DFT results

1. O3-NaCoO2 [R-3m]: DFT-PBEsol volume per atom 9.3 Å³/atom